{"compound": "AgGeSiP3", "space_group": "Cm", "method": "r2SCAN meta-GGA", "one-dimensional rms displacement of Ag atoms at 298 K [angstrom]": 0.118, "one-dimensional rms displacement of Ge atoms at 298 K [angstrom]": 0.085, "one-dimensional rms displacement of Si atoms at 298 K [angstrom]": 0.084, "one-dimensional rms displacement of P atoms at 298 K [angstrom]": 0.089}
{"compound": "Ag2TeS3", "space_group": "Cc", "method": "r2SCAN meta-GGA", "one-dimensional rms displacement of Ag atoms at 298 K [angstrom]": 0.195, "one-dimensional rms displacement of Te atoms at 298 K [angstrom]": 0.126, "one-dimensional rms displacement of S atoms at 298 K [angstrom]": 0.140}
{"compound": "In2IrO6", "space_group": "P42/mnm", "method": "r2SCAN meta-GGA", "one-dimensional rms displacement of In atoms at 298 K [angstrom]": 0.070, "one-dimensional rms displacement of Ir atoms at 298 K [angstrom]": 0.054, "one-dimensional rms displacement of O atoms at 298 K [angstrom]": 0.083}
{"compound": "CH3CsN2O", "space_group": "P212121", "method": "r²SCAN+rVV10", "one-dimensional rms displacement of Cs atoms at 298 K [angstrom]": 0.161, "one-dimensional rms displacement of C atoms at 298 K [angstrom]": 0.135, "one-dimensional rms displacement of O atoms at 298 K [angstrom]": 0.165, "one-dimensional rms displacement of N atoms at 298 K [angstrom]": 0.163, "one-dimensional rms displacement of H atoms at 298 K [angstrom]": 0.192}
{"compound": "Ag2HgSnTe3S", "space_group": "Cm", "method": "r²SCAN+rVV10", "one-dimensional rms displacement of Ag atoms at 298 K [angstrom]": 0.209, "one-dimensional rms displacement of Hg atoms at 298 K [angstrom]": 0.194, "one-dimensional rms displacement of Sn atoms at 298 K [angstrom]": 0.127, "one-dimensional rms displacement of Te atoms at 298 K [angstrom]": 0.151, "one-dimensional rms displacement of S atoms at 298 K [angstrom]": 0.143}
{"compound": "Mn2VO3(PO4)", "space_group": "Cm", "method": "r²SCAN+U", "one-dimensional rms displacement of Mn atoms at 298 K [angstrom]": 0.086, "one-dimensional rms displacement of V atoms at 298 K [angstrom]": 0.077, "one-dimensional rms displacement of P atoms at 298 K [angstrom]": 0.076, "one-dimensional rms displacement of O atoms at 298 K [angstrom]": 0.102}
{"compound": "Cu4CoGe2S7", "space_group": "C2", "method": "r2SCAN meta-GGA", "one-dimensional rms displacement of Cu atoms at 298 K [angstrom]": 0.115, "one-dimensional rms displacement of Co atoms at 298 K [angstrom]": 0.093, "one-dimensional rms displacement of Ge atoms at 298 K [angstrom]": 0.084, "one-dimensional rms displacement of S atoms at 298 K [angstrom]": 0.089}
{"compound": "K3Fe2O4", "space_group": "Fdd2", "method": "r²SCAN+U", "one-dimensional rms displacement of K atoms at 298 K [angstrom]": 0.130, "one-dimensional rms displacement of Fe atoms at 298 K [angstrom]": 0.084, "one-dimensional rms displacement of O atoms at 298 K [angstrom]": 0.107}
{"compound": "α-NaVO3", "space_group": "C2/c", "method": "r2SCAN meta-GGA", "one-dimensional rms displacement of Na atoms at 298 K [angstrom]": 0.132, "one-dimensional rms displacement of V atoms at 298 K [angstrom]": 0.102, "one-dimensional rms displacement of O atoms at 298 K [angstrom]": 0.135}
{"compound": "MgCd2Te3", "space_group": "Cc", "method": "r²SCAN+rVV10", "one-dimensional rms displacement of Mg atoms at 298 K [angstrom]": 0.145, "one-dimensional rms displacement of Cd atoms at 298 K [angstrom]": 0.155, "one-dimensional rms displacement of Te atoms at 298 K [angstrom]": 0.133}
{"compound": "Ag2HgSiSeS3", "space_group": "Cm", "method": "r2SCAN meta-GGA", "one-dimensional rms displacement of Ag atoms at 298 K [angstrom]": 0.219, "one-dimensional rms displacement of Hg atoms at 298 K [angstrom]": 0.185, "one-dimensional rms displacement of Si atoms at 298 K [angstrom]": 0.105, "one-dimensional rms displacement of Se atoms at 298 K [angstrom]": 0.148, "one-dimensional rms displacement of S atoms at 298 K [angstrom]": 0.136}
{"compound": "YZr4O9", "space_group": "P1", "method": "r2SCAN meta-GGA", "one-dimensional rms displacement of Y atoms at 298 K [angstrom]": 0.064, "one-dimensional rms displacement of Zr atoms at 298 K [angstrom]": 0.062, "one-dimensional rms displacement of O atoms at 298 K [angstrom]": 0.076}
{"compound": "AgCuVO4", "space_group": "I-4", "method": "r2SCAN meta-GGA", "one-dimensional rms displacement of Ag atoms at 298 K [angstrom]": 0.138, "one-dimensional rms displacement of Cu atoms at 298 K [angstrom]": 0.112, "one-dimensional rms displacement of V atoms at 298 K [angstrom]": 0.102, "one-dimensional rms displacement of O atoms at 298 K [angstrom]": 0.126}
{"compound": "AuGaS2", "space_group": "Cc", "method": "r2SCAN meta-GGA", "one-dimensional rms displacement of Au atoms at 298 K [angstrom]": 0.123, "one-dimensional rms displacement of Ga atoms at 298 K [angstrom]": 0.106, "one-dimensional rms displacement of S atoms at 298 K [angstrom]": 0.109}
{"compound": "PtSnO4", "space_group": "I41md", "method": "r2SCAN meta-GGA", "one-dimensional rms displacement of Pt atoms at 298 K [angstrom]": 0.046, "one-dimensional rms displacement of Sn atoms at 298 K [angstrom]": 0.054, "one-dimensional rms displacement of O atoms at 298 K [angstrom]": 0.080}
{"compound": "In3SbS2", "space_group": "Pmn21", "method": "r²SCAN+rVV10", "one-dimensional rms displacement of In atoms at 298 K [angstrom]": 0.137, "one-dimensional rms displacement of Sb atoms at 298 K [angstrom]": 0.099, "one-dimensional rms displacement of S atoms at 298 K [angstrom]": 0.133}